Computed values

Task: estimate the ωB97M-V/SMD//B3LYP-D4 result for the intermediate of H3PO4-mediated Sn-N bond scission in SnF3-NHSn(OH)3 (cluster model of the surface oxide on Sn nitride) in water (3 further explicit waters, etchant at 1 mol/L, a path on which the metal first binds the new group; at this point: with the bond whole and a new group other than water on the metal).
Answer: Wiberg bond order between the central Sn and the leaving N 0.48, charge of the central Sn in Knizia's intrinsic atomic orbital scheme 2.07 e and intrinsic atomic orbital (IAO) charge of the departing nitrogen -0.95 e